Calculated properties

We ran PBEsol+DMFT on AlHfTi6 (space group P-6m2) and found that its maximum dynamically screened moment of a d shell in the paramagnetic state is 0.168 μB, its largest instantaneous d-electron local moment is 1.673 μB and its quasiparticle mass renormalization is 1.199.
When IrNb (space group P21/m) is calculated with PBEsol+DMFT, the maximum dynamically screened moment of a d shell in the paramagnetic state is 0.058 μB, the largest instantaneous d-electron local moment is 1.714 μB and the quasiparticle mass renormalization is 1.067.
We ran PBEsol+DMFT on CHfNV (space group I41md) and found that its maximum dynamically screened moment of a d shell in the paramagnetic state is 0.528 μB, its largest instantaneous d-electron local moment is 1.846 μB and its quasiparticle mass renormalization is 1.540.
When ReB2-type ruthenium diboride is calculated with PBEsol+DMFT, the maximum dynamically screened moment of a d shell in the paramagnetic state is 0.108 μB, the largest instantaneous d-electron local moment is 1.527 μB and the quasiparticle mass renormalization is 1.109.
When S2Se2SnTi (space group P3m1) (at 4 GPa) is calculated with PBEsol+DMFT, the maximum dynamically screened moment of a d shell in the paramagnetic state is 0.031 μB and the largest instantaneous d-electron local moment is 1.448 μB.
We ran PBEsol+DMFT on AuCdNNi2 (space group P4/mmm) and found that its maximum dynamically screened moment of a d shell in the paramagnetic state is 0.144 μB, its largest instantaneous d-electron local moment is 1.047 μB and its quasiparticle mass renormalization is 1.537.
We ran PBEsol+DMFT on LaN2Rh2Sr (space group P-4m2) and found that its maximum dynamically screened moment of a d shell in the paramagnetic state is 0.068 μB, its largest instantaneous d-electron local moment is 1.237 μB and its quasiparticle mass renormalization is 1.102.
When HfIn6Sc4Ti (space group I4/mmm) (+1.5% biaxial strain in the (001) plane) is calculated with PBEsol+DMFT, the maximum dynamically screened moment of a d shell in the paramagnetic state is 0.516 μB, the largest instantaneous d-electron local moment is 1.691 μB and the quasiparticle mass renormalization is 1.097.